Calculated properties

DFT (r2SCAN) gives ordered NiSb₀.₇₅As₀.₂₅ in P6̄m2 a states at the Fermi level of 0.47 per eV per atom.
DFT (r2SCAN) predicts that La2Ni4IrGe3 in P-4m2 has a states at the Fermi level of 0.82 per eV per atom.
DFT (r2SCAN) gives Ga₃AgY₃Ge₂ in P6̄2m a states at the Fermi level of 0.38 per eV per atom.
DFT (r2SCAN) gives IrRhCa₂Si₂ in Ibam a states at the Fermi level of 0.44 per eV per atom.
DFT (r2SCAN) gives AgPt₂Ni in R3̄m a states at the Fermi level of 0.66 per eV per atom.
DFT (r2SCAN) gives Mg6Ga5Bi in Cmmm a states at the Fermi level of 0.36 per eV per atom.
DFT (r2SCAN) gives RuMgY in P6̄2m a states at the Fermi level of 0.59 per eV per atom.
r2SCAN+U gives AmNiAtO₆ in P312 a states at the Fermi level of 0.031 per eV per atom.
DFT (r2SCAN) gives AuCu₂Mg₈ in C2/m a states at the Fermi level of 0.33 per eV per atom.
DFT (r2SCAN) predicts that Si₇C in P4̄3m has a states at the Fermi level of 0.024 per eV per atom.
r2SCAN+U gives Ni₂MgO₄ in Pmmn a states at the Fermi level of 0.030 per eV per atom.
DFT (r2SCAN) gives GaNiMnCr in F4̄3m a states at the Fermi level of 0.63 per eV per atom.
r2SCAN+rVV10 gives Bi₂In₆Au in P2/m a states at the Fermi level of 0.36 per eV per atom.
DFT (r2SCAN) predicts that GaPd₂Ca₅ in I4/mcm has a states at the Fermi level of 0.27 per eV per atom.
DFT (r2SCAN) predicts that LaMgCo in Cmcm has a states at the Fermi level of 0.43 per eV per atom.
DFT (r2SCAN) predicts that CrFePd6 in P4/mmm has a states at the Fermi level of 0.93 per eV per atom.
DFT (r2SCAN) predicts that Ba2Zn2Al3 in C2/m has a states at the Fermi level of 0.59 per eV per atom.
r2SCAN+rVV10 predicts that Bi₃PtBa₃ in C2/m has a states at the Fermi level of 0.38 per eV per atom.
DFT (r2SCAN) gives Rh₅Mg₂B₄ in Fmmm a states at the Fermi level of 0.38 per eV per atom.
DFT (r2SCAN) gives ZnRh₆Mn₅ in Immm a states at the Fermi level of 0.68 per eV per atom.
DFT (r2SCAN) gives umangite (Cu₃Se₂) a states at the Fermi level of 0.77 per eV per atom.
DFT (r2SCAN) predicts that ZnV₃N in Cmcm has a states at the Fermi level of 0.40 per eV per atom.
DFT (r2SCAN) predicts that PdMg₃La₄ in P4/mmm has a states at the Fermi level of 0.87 per eV per atom.
r2SCAN+rVV10 predicts that SnLa₂SrO in P4/mmm has a states at the Fermi level of 0.67 per eV per atom.